Calculated properties

We ran optB88-vdW//r2SCAN+rVV10 on the reaction WF6 → WF5* + F* at a full inhibitor layer of (dimethylamino)trimethylsilane (bound by SiMe3(NMe2) + H* → SiC3H9* + C2H7N; 2.7 per nm²) on amorphous Al2O3 with 7.2 OH/nm² (1.11 nm² surface unit cell) (remark: not checked against measurements; one patch of a glass that a learned potential made; the slab has a lower form) and found that its transition-state energy relative to the separated reactants is 0.83 eV, its activation barrier from the adsorbed state is 1.35 eV, its ΔE‡ shift of the TS level by the inhibitor (inhibited − uninhibited, best site on each) is 2.13 eV and its ΔE_rxn (separated reactants → adsorbed products) is 0.63 eV.
We ran rev-vdW-DF2//r2SCAN+rVV10 on the reaction Mo(CO)6 → MoC6O6(NH2)* (in which the surface's Si-N bond parts, with what it took from the surface in brackets) at a full inhibitor layer of octylphosphonic acid (bound by OctPO3H2 + NH2* → PC8H18O3* + NH3; 4.3 per nm²), less one molecule per cell, on a-Si3N4 with 4.3 NH2/nm² and 4.3 NH/nm² (1.16 nm² surface unit cell) (remark: not checked against measurements; from a constrained structure, not a true saddle; its edge-sharing tetrahedra may be unusually reactive; one patch of a glass that a learned potential made; the reference layer relaxed to a lower form; the slab has a lower form) and found that its transition-state energy relative to the separated reactants is 4.02 eV, its activation barrier from the adsorbed state is 4.45 eV and its ΔE‡ shift of the TS level by the inhibitor (inhibited − uninhibited, best site on each) is 2.98 eV.
We ran HSE06-D3(BJ)//r2SCAN+rVV10 on the reaction Ge-H* + MoCl5 → Ge-MoCl4* + HCl at a full inhibitor layer of (dimethylamino)trimethylsilane (bound by SiMe3(NMe2) + H* → SiC3H9* + C2H7N; 3.3 per nm²), less one molecule per cell, on Si0.5Ge0.5(100):OH,H with OH on Si and H on Ge in each dimer, alternating sides along the row (1.22 nm² surface unit cell) (remark: not checked against measurements; an electron may have moved between the precursor and the surface; from a constrained structure, not a true saddle; one random arrangement of the alloy) and found that its transition-state energy relative to the separated reactants is 0.47 eV and its ΔE‡ shift of the TS level by the inhibitor (inhibited − uninhibited, best site on each) is 1.46 eV.
When the reaction Mo(PhEt)2 → C16H19Mo* + H* (by C-H scission; Mo(PhEt)2 = bis(ethylbenzene)molybdenum) on amorphous WO3 with an OH density of 4.1 nm⁻², as a model of native W oxide (1.46 nm² surface unit cell) is calculated with rev-vdW-DF2//r2SCAN+rVV10 (remark: r2SCAN+rVV10 missed its lab check on barriers; a lower path may exist; one patch of a glass that a learned potential made), the transition-state energy relative to the separated reactants is 1.82 eV.
When the reaction [C2H3O2]* + Ru(chd)(CO)3 → [C2H3O2]Ru(chd)(CO)2* + CO (Ru(chd)(CO)3 = tricarbonyl(1,3-cyclohexadiene)ruthenium) at a full inhibitor layer of acetic acid (bound by AcOH → C2H3O2* + ½ H2; 6.7 per nm²) on bare Cu(111) (1.48 nm² cell) is calculated with optB88-vdW//r2SCAN+rVV10 (remark: not checked against measurements; an unconfirmed saddle), the transition-state energy relative to the separated reactants is 1.51 eV and the activation barrier from the adsorbed state is 2.02 eV.
We ran rev-vdW-DF2//r2SCAN+rVV10 on the reaction [C2H5S]* + Ru(tmm)(CO)3 → [C2H5S]Ru(tmm)(CO)2* + CO (Ru(tmm)(CO)3 = tricarbonyl(trimethylenemethane)ruthenium) at a full inhibitor layer of diethyl sulfide (bound by Et2S → C2H5S* + C2H5*; 2.5 per nm²) on clean Ru(0001) (1.57 nm² surface unit cell) (remark: not checked against measurements; an unconfirmed saddle) and found that its transition-state energy relative to the separated reactants is 0.71 eV and its activation barrier from the adsorbed state is 1.29 eV.
We ran optB88-vdW//r2SCAN+rVV10 on the reaction [C6H6N]* + SiH3(NSi2H6) → NSi2H6* + [C6H6N]SiH3* at a full inhibitor layer of aniline (bound by aniline → C6H6N* + ½ H2; 4.5 per nm²), less one molecule per cell, on TiN (100), bare (1.78 nm² surface unit cell) (remark: not checked against measurements; an unconfirmed saddle) and found that its transition-state energy relative to the separated reactants is 0.65 eV and its activation barrier from the adsorbed state is 1.79 eV.
We ran optB88-vdW//r2SCAN+rVV10 on the reaction ZrCp(NMe2)3 → C11H22N3Zr* + H* (by C-H scission; ZrCp(NMe2)3 = (cyclopentadienyl)tris(dimethylamido)zirconium) at a full inhibitor layer of (dimethylamino)trimethylsilane (bound by SiMe3(NMe2) → SiC5H14N* + ½ H2; 2.0 per nm²), less one molecule per cell, on clean W(110) (1.48 nm² surface unit cell) (remark: not checked against measurements; an unconfirmed saddle) and found that its transition-state energy relative to the separated reactants is -1.33 eV, its activation barrier from the adsorbed state is 0.46 eV and its ΔE‡ shift of the TS level by the inhibitor (inhibited − uninhibited, best site on each) is 1.48 eV.
When the reaction Ru(EtCp)2 → Ru(EtCp)* + EtCp* (Ru(EtCp)2 = bis(ethylcyclopentadienyl)ruthenium) on bare Ta(110) (1.23 nm² cell) is calculated with rev-vdW-DF2//r2SCAN+rVV10 (remark: r2SCAN+rVV10 missed its lab check on barriers; a higher saddle may lie on the way), the transition-state energy relative to the separated reactants is -3.17 eV.
When the reaction [C4H9S]* + GaMe3 → Me* + [C4H9S]GaMe2 (GaMe3 = trimethylgallium) at a full inhibitor layer of butanethiol (bound by BuSH + OH* → C4H9S* + H2O; 3.3 per nm²) on amorphous HfO2 with 6.7 OH/nm² (1.19 nm² surface unit cell) is calculated with optB88-vdW//r2SCAN+rVV10 (remark: not checked against measurements; from a constrained structure, not a true saddle; one patch of a glass that a learned potential made; the products lie above the transition state), the transition-state energy relative to the separated reactants is 0.16 eV.
We ran optB88-vdW//r2SCAN+rVV10 on the reaction Ru(cymene)(chd·H)* + H2 → Ru(chd·H)(H2)* + cymene (with the co-reactant's H-H bond parted) on AlN(0001), with NH2 on three in four of the top Al atoms and NH3 on the rest, carrying the product of N-H* + Ru(cymene)(chd) → N-Ru(cymene)(chd·H)* (1.00 nm² surface unit cell) (remark: not checked against measurements; a lower path may exist; crowded by its periodic images; the ligand could probably leave far faster unaided; the polar slab has an unscreened field; the precursor's own reaction is doubtful; the reference surface relaxed to a lower form) and found that its transition-state energy relative to the separated reactants is 0.01 eV.
When the reaction [C4H9S]* + Hf(NMe2)4 → NMe2* + [C4H9S]Hf(NMe2)3 (Hf(NMe2)4 = tetrakis(dimethylamido)hafnium) at a full inhibitor layer of butanethiol (bound by BuSH → C4H9S* + ½ H2; 7.0 per nm²), less one molecule per cell, on clean Rh(111) (0.99 nm² surface unit cell) is calculated with optB88-vdW//r2SCAN+rVV10 (remark: not checked against measurements; a surface atom is drawn up, over an unknown barrier; an inhibitor lifts off the surface, over an unknown barrier; from a constrained structure, not a true saddle; its electronic state is in doubt; r2SCAN+rVV10's magnetism here may be an artefact; the reference layer relaxed to a lower form), the transition-state energy relative to the separated reactants is 2.65 eV and the activation barrier from the adsorbed state is 3.54 eV.
When the reaction Si(nPr)(OMe)3 → Si(nPr)(OMe)2* + OMe* (with one of the surface's OH pulled off it and onto the Si; Si(nPr)(OMe)3 = trimethoxy(propyl)silane) on hydroxylated monoclinic ZrO2(-111), with 4.5 bridging OH per nm² (1.33 nm² cell) is calculated with rev-vdW-DF2//r2SCAN+rVV10 (remark: r2SCAN+rVV10 missed its lab check on barriers; a higher saddle may lie on the way), the transition-state energy relative to the separated reactants is -1.21 eV.
We ran RPBE//r2SCAN+rVV10 on the reaction butanal → C4H7O* + H* (by C-H scission, on the surface's metal atoms) on bare cubic TaN(100), distorted (1.54 nm² surface unit cell) (remark: r2SCAN+rVV10 missed its lab check on barriers; a lower path may exist; a structure isn't fully relaxed; its electronic state is in doubt; the ideal slab's distortion is peculiar to this cell) and found that its transition-state energy relative to the separated reactants is -0.10 eV.
When the reaction Hf(NMe2)4 → C8H23HfN4* + H* (by C-H scission; Hf(NMe2)4 = tetrakis(dimethylamido)hafnium) at a full inhibitor layer of butanal (bound by butanal → C4H7O* + ½ H2; 6.1 per nm²) on clean Co(0001) (1.47 nm² surface unit cell) is calculated with r2SCAN+rVV10 (remark: not checked against measurements; a structure isn't fully relaxed; from a constrained structure, not a true saddle; the inhibitors move aside, over an unknown barrier), the transition-state energy relative to the separated reactants is 4.85 eV and the activation barrier from the adsorbed state is 5.43 eV.
We ran optB88-vdW//r2SCAN+rVV10 on the reaction O-H* + CoCp(CO)2 → O-Co(CO)2* + CpH (CoCp(CO)2 = dicarbonyl(cyclopentadienyl)cobalt) at a full inhibitor layer of acetic acid (bound by AcOH + OH* → C2H3O2* + H2O; 3.4 per nm²) on amorphous SiO2 with 4.1 OH/nm² (1.45 nm² surface unit cell) (remark: not checked against measurements; from a constrained structure, not a true saddle; one patch of a glass that a learned potential made; the slab has a lower form) and found that its transition-state energy relative to the separated reactants is 1.90 eV, its activation barrier from the adsorbed state is 2.72 eV and its ΔE‡ shift of the TS level by the inhibitor (inhibited − uninhibited, best site on each) is 1.10 eV.
We ran optB88-vdW//r2SCAN+rVV10 on the reaction [C4H9O3P]H* + Ru(EtCp)2 → [C4H9O3P]Ru(EtCp)* + EtCpH (Ru(EtCp)2 = bis(ethylcyclopentadienyl)ruthenium) at a full inhibitor layer of butylphosphonic acid (bound by BuPO3H2 + OH* → PC4H10O3* + H2O; 3.8 per nm²), less one molecule per cell, on Ru(0001) surface covered by disordered RuO2 with 3.8 OH/nm² (Ru native-oxide model) (1.57 nm² surface unit cell) (remark: not checked against measurements; from a constrained structure, not a true saddle; its electronic state is in doubt; one patch of a glass that a learned potential made; the reference layer relaxed to a lower form) and found that its transition-state energy relative to the separated reactants is 1.00 eV and its activation barrier from the adsorbed state is 2.25 eV.